[PBE0-D3(BJ)//ωB97X-D3(BJ)] electron-impact ion-pair formation from gas-phase N₂O giving N⁺ and NO⁻, parent molecule: nitrous oxide (remark: not checked against measurements): thermochemical threshold at 0 K = 19.61 eV
[PBE0-D3(BJ)//ωB97X-D3(BJ)] gas-phase electron-impact dissociative ionization GeBr + e⁻ → Br⁺ + Ge + 2e⁻ (remark: not checked against measurements; an atom's spin-orbit lowering may be too small): thermochemical threshold at 0 K = 15.32 eV
[ωB97M-V//ωB97X-D3(BJ)] gas-phase ion-pair formation e⁻ + RhCp(NCMe) → Rh(NCMe)⁺ (rearranged) + Cp⁻ + e⁻, NCMe: acetonitrile (remark: not checked against measurements): thermochemical threshold at 0 K = 7.29 eV
[ωB97M-V//ωB97X-D3(BJ)] gas-phase ion-pair formation e⁻ + Rh(iPr-amd)(CO) → Rh(iPr-amd)⁻ + CO⁺ + e⁻, iPr-amd: N,N'-diisopropylacetamidinato (remark: not checked against measurements; a ground state's spin is unsure): thermochemical threshold at 0 K = 16.06 eV
[CCSD(T)//ωB97X-D3(BJ)] the gas-phase ion-pair formation e⁻ + HO2 → OH⁺ + O⁻ + e⁻, parent molecule: hydroperoxyl radical (remark: not checked against measurements): thermochemical threshold at 0 K = 14.24 eV
[r²SCAN-D4//ωB97X-D3(BJ)] gas-phase dissociative electron attachment e⁻ + Nb(NtBu)H3 → Nb(NtBu)H2 + H⁻ (remark: not checked against measurements): thermochemical threshold at 0 K = 2.30 eV
[B2GP-PLYP-D3(BJ)//ωB97X-D3(BJ)] gas-phase dissociative ionization e⁻ + CF3CH=CHF → CF3CHCF⁺ (rearranged) + H + 2 e⁻, parent molecule: (E)-1,3,3,3-tetrafluoropropene (remark: this method's mean absolute error is over its lab check's limit): thermochemical threshold at 0 K = 11.71 eV
[ωB97M-V//ωB97X-D3(BJ)] gas-phase negative ion formation via e⁻ + TiI₃ → TiI₂⁻ + I (remark: not checked against measurements; unsure, as CCSD(T) disagrees; a ground state's spin is unsure): thermochemical threshold at 0 K = 0.94 eV